Computed values

formula	method	remark	result
amorphous Al72Sr17Si11 oxynitride with 5% N	DFT-r2SCAN	a learned potential made the glass	static dielectric constant 8.38
non-crystalline Ti0.5Y0.5O1.75	DFT-r2SCAN	a learned potential made the glass	static dielectric constant 23.9
non-crystalline Ge0.37Se0.26S0.37	r2SCAN with HSE06's shift	a learned potential made the glass	refractive index at 1550 nm 2.435
amorphous Hf54Si35La11 oxynitride with 50% N	r2SCAN+rVV10	a learned potential made the glass	density 7.389 g/cm³; Young's modulus 150 GPa; mean coordination of the cations 5.41; mean bond length 2.094 Å; formation energy -2.47 eV/atom
amorphous Si70Zr21B9 oxynitride with 16% N	r2SCAN+rVV10	a learned potential made the glass	density 2.994 g/cm³; Young's modulus 85.9 GPa; mean coordination of the cations 4.23; mean bond length 1.750 Å; formation energy -2.70 eV/atom
non-crystalline hafnium lanthanum oxynitride (La/(Hf+La) = 0.41, N/(N+O) = 0.21)	r2SCAN+rVV10	a learned potential made the glass	density 8.084 g/cm³; Young's modulus 110 GPa; mean coordination of the cations 6.24; mean bond length 2.285 Å; formation energy -3.29 eV/atom
amorphous Si84Ba6B5Y5 oxynitride with 22% N	r2SCAN with HSE06's shift	a learned potential made the glass	calculated Tauc gap 5.66 eV; refractive index at 633 nm 1.620
amorphous Ge30Sb28S33Te9	r2SCAN with HSE06's shift	a learned potential made the glass	refractive index at 1550 nm 4.058
non-crystalline silicon-hydrogen (57 at.% Si and 43 at.% H, 1.873 g/cc)	r2SCAN with HSE06's shift	a learned potential made the glass; this method failed a lab check: refractive index	refractive index at 633 nm 3.132
amorphous Hf48Y26Al20Zr6 oxide	DFT-r2SCAN	a learned potential made the glass	static dielectric constant 16.8
non-crystalline Zn0.56Ga0.37W0.07O1.32	r2SCAN with HSE06's shift	a learned potential made the glass	calculated Tauc gap 3.24 eV; refractive index at 633 nm 1.988
non-crystalline Sb0.48Se0.52	DFT-r2SCAN	a learned potential made the glass	static dielectric constant 28.3
amorphous Si54Mg19Al15Zn12 oxide	r2SCAN with HSE06's shift	a learned potential made the glass	calculated Tauc gap 5.30 eV; refractive index at 633 nm 1.591
non-crystalline Ge0.05As0.12Se0.564S0.266	r2SCAN+D3	a learned potential made the glass	formation energy 0.0159 eV/atom
non-crystalline Si0.64N0.27O0.09 (2.570 g/cc)	r2SCAN+rVV10	a learned potential made the glass	Young's modulus 149 GPa; mean coordination 3.52; mean bond length 2.008 Å; formation energy -0.720 eV/atom; pressure -1.4 GPa
non-crystalline Sb0.44S0.56	r2SCAN+rVV10	a learned potential made the glass	density 4.204 g/cm³; Young's modulus 20.0 GPa; mean coordination 2.53; mean bond length 2.531 Å; formation energy -0.181 eV/atom
amorphous In47Sn30Zr23 oxide	r2SCAN with HSE06's shift	a learned potential made the glass	refractive index at 633 nm 2.104
non-crystalline In0.11As0.17Se0.72	DFT-r2SCAN	a learned potential made the glass	static dielectric constant 12.2
amorphous Si39Y39Ta22 oxide	a learned potential	-	density 4.809 g/cm³; number density 72.72 atoms/nm³; mean coordination of the cations 5.421
non-crystalline zirconium hafnium aluminum silicon oxynitride (Hf/(Zr+Hf+Al+Si) = 0.16, Al/(Zr+Hf+Al+Si) = 0.12, Si/(Zr+Hf+Al+Si) = 0.08, N/(N+O) = 0.11)	DFT-r2SCAN	a learned potential made the glass	static dielectric constant 21.1
amorphous Si73Al27 oxynitride with 53% N	r2SCAN with HSE06's shift	a learned potential made the glass	calculated Tauc gap 5.16 eV; refractive index at 633 nm 1.819
non-crystalline Ta0.81Al0.19O2.31	DFT-r2SCAN	a learned potential made the glass	static dielectric constant 16.4
amorphous Si59B21Al15Na5 oxide	r2SCAN+rVV10	a learned potential made the glass	density 2.263 g/cm³; Young's modulus 58.5 GPa; mean coordination of the cations 3.92; mean bond length 1.674 Å; formation energy -2.88 eV/atom
non-crystalline zirconium magnesium strontium oxynitride (Mg/(Zr+Mg+Sr) = 0.12, Sr/(Zr+Mg+Sr) = 0.08, N/(N+O) = 0.17)	r2SCAN+rVV10	a learned potential made the glass	density 5.176 g/cm³; Young's modulus 125 GPa; mean coordination of the cations 6.13; mean bond length 2.176 Å; formation energy -3.20 eV/atom